First-principles data

Calculations on a neutral native W interstitial in WSe₂ (tungsten(IV) selenide) in P6₃/mmc (biaxially strained by -3% in the (0001) plane, supercell of 24 atoms, selenium-rich) with r²SCAN (remark: doubtful: it includes the strain energy of another functional's geometry) yield a formation energy E_f of 6.87 eV.
Calculations on a neutral missing Cr atom in CrFeO₃ in R3̄ (40-atom supercell, referenced to the pure elements) with PBEsol (remark: doubtful) yield a formation energy E_f of 4.29 eV.
Calculations on a neutral Te vacancy (site 2 of 3) in Cd5Se2Te3 in Cm (30-atom cell, from the pure elements) with PBE yield a formation energy E_f of 2.30 eV.
Calculations on a neutral Au vacancy in KRb2Au3Sb2 in R-3m (32-atom cell, from the pure elements) with PBE+D3(BJ) (remark: doubtful: it includes the strain energy of another functional's geometry) yield a formation energy E_f of 1.00 eV.
With PBEsol, we obtain for a neutral missing Y atom in NaYS₂ (sodium yttrium sulfide) in R3̄m (28-atom supercell, referenced to the pure elements) a formation energy E_f of 9.97 eV.
With MACE-MPA-0 (machine-learned potential), we obtain for a neutral As-on-Al antisite (next to 4 P) in In2Al2P3As in Amm2 (32-atom cell, from the pure elements) a formation energy E_f of 2.16 eV.
With PBE, we obtain for a neutral missing In atom in chalcopyrite AISe (32-atom supercell, referenced to the pure elements) (remark: doubtful: it includes the strain energy of another functional's geometry) a formation energy E_f of 3.05 eV.
With PET-OMAD-S (machine-learned potential), we obtain for a neutral Ga-on-In antisite in CuPt-ordered InGaP2 in R3m (28-atom cell, from the pure elements) a formation energy E_f of -0.49 eV.
Calculations on a neutral Fe interstitial in barium monoferrite (BaFe2S4) in I4/m (28-atom cell, from the pure elements) with SevenNet-0 (machine-learned potential) (remark: doubtful) yield a formation energy E_f of 0.04 eV.
With PBEsol, we obtain for a neutral missing Ag atom in cubic disilver oxide (in the silver-rich limit, using a cell of 24 atoms) a formation energy E_f of 0.61 eV.
With WC, we obtain for a neutral missing Cl atom in K₂BrCl in P4/mmm (32-atom supercell, referenced to the pure elements) a formation energy E_f of 5.23 eV.
With r2SCAN+rVV10, we obtain for neutral H at an interstitial site in MoSeTe in P6̄m2 (24-atom supercell, referenced to the pure elements) (remark: doubtful: it includes the strain energy of another functional's geometry) a formation energy E_f of 1.13 eV.